Calculated properties

Formula & Space group & Functional & Result \\
\hline
ZrFeSi2 & Cmce & r2SCAN & Zr 4d contribution to N(E$_F$) in states per eV per Zr atom 0.57; Fe 3d contribution to N(E$_F$) in states per eV per Fe atom 0.84; Si 3p contribution to N(E$_F$) in states per eV per Si atom 0.15 \\
Sc$_2$MgGaN & P4/mmm & r2SCAN & Sc 3d contribution to N(E$_F$) in states per eV per Sc atom 0.16; Ga 4s contribution to N(E$_F$) in states per eV per Ga atom 0.001; Ga 4p contribution to N(E$_F$) in states per eV per Ga atom 0.035; N 2p contribution to N(E$_F$) in states per eV per N atom 0.007 \\
YSc3Ga4 & P4/mmm & r2SCAN & Y 4d contribution to N(E$_F$) in states per eV per Y atom 0.48; Sc 3d contribution to N(E$_F$) in states per eV per Sc atom 0.59; Ga 4s contribution to N(E$_F$) in states per eV per Ga atom 0.046; Ga 4p contribution to N(E$_F$) in states per eV per Ga atom 0.16 \\
CaCoZnGa$_2$ & P4/mmm & r2SCAN & Ca 3d contribution to N(E$_F$) in states per eV per Ca atom 0.35; Co 3d contribution to N(E$_F$) in states per eV per Co atom 0.31; Zn 3d contribution to N(E$_F$) in states per eV per Zn atom 0.006; Ga 4s contribution to N(E$_F$) in states per eV per Ga atom 0.023; Ga 4p contribution to N(E$_F$) in states per eV per Ga atom 0.22 \\
Ba2ZnSi & P21/m & r2SCAN & Ba 5d contribution to N(E$_F$) in states per eV per Ba atom 0.36; Zn 3d contribution to N(E$_F$) in states per eV per Zn atom 0.003; Si 3p contribution to N(E$_F$) in states per eV per Si atom 0.23 \\
MgRhCuAu & F$\bar{4}$3m & r2SCAN & Rh 4d contribution to N(E$_F$) in states per eV per Rh atom 0.33; Cu 3d contribution to N(E$_F$) in states per eV per Cu atom 0.12; Au 5d contribution to N(E$_F$) in states per eV per Au atom 0.025 \\
Sc$_4$BiP$_3$ & P6$_3$/mmc & r2SCAN & Sc 3d contribution to N(E$_F$) in states per eV per Sc atom 0.35; Bi 6s contribution to N(E$_F$) in states per eV per Bi atom 0.005; Bi 6p contribution to N(E$_F$) in states per eV per Bi atom 0.56; P 3p contribution to N(E$_F$) in states per eV per P atom 0.042 \\
LaRh$_2$As & Cmcm & r2SCAN & La 5d contribution to N(E$_F$) in states per eV per La atom 0.32; La 4f contribution to N(E$_F$) in states per eV per La atom 0.055; Rh 4d contribution to N(E$_F$) in states per eV per Rh atom 0.43; As 4s contribution to N(E$_F$) in states per eV per As atom 0.020; As 4p contribution to N(E$_F$) in states per eV per As atom 0.22 \\
YbNiIn$_2$ & Cmcm & r2SCAN & Yb 5d contribution to N(E$_F$) in states per eV per Yb atom 0.41; Yb 4f contribution to N(E$_F$) in states per eV per Yb atom 1.64; Ni 3d contribution to N(E$_F$) in states per eV per Ni atom 0.41; In 5s contribution to N(E$_F$) in states per eV per In atom 0.042; In 5p contribution to N(E$_F$) in states per eV per In atom 0.39 \\
Sc$_2$Zr$_4$C$_3$S$_3$ & C2/c & r2SCAN & Sc 3d contribution to N(E$_F$) in states per eV per Sc atom 0.48; Zr 4d contribution to N(E$_F$) in states per eV per Zr atom 0.72; C 2p contribution to N(E$_F$) in states per eV per C atom 0.081; S 3p contribution to N(E$_F$) in states per eV per S atom 0.063 \\
Ca$_2$NiRh$_4$Sb$_3$ & P$\bar{4}$m2 & r2SCAN & Ca 3d contribution to N(E$_F$) in states per eV per Ca atom 0.35; Ni 3d contribution to N(E$_F$) in states per eV per Ni atom 1.12; Rh 4d contribution to N(E$_F$) in states per eV per Rh atom 0.56; Sb 5s contribution to N(E$_F$) in states per eV per Sb atom 0.034; Sb 5p contribution to N(E$_F$) in states per eV per Sb atom 0.46 \\
CuAuSi$_2$ & P2/m & r2SCAN & Cu 3d contribution to N(E$_F$) in states per eV per Cu atom 0.046; Au 5d contribution to N(E$_F$) in states per eV per Au atom 0.029; Si 3p contribution to N(E$_F$) in states per eV per Si atom 0.12 \\